Computed values

PBEsol run on ordered Sn0.5Ge0.5Te (Pm, No. 6) finished: alloy formation enthalpy from the R3m parent compounds GeTe and SnTe = 27.57 meV atom⁻¹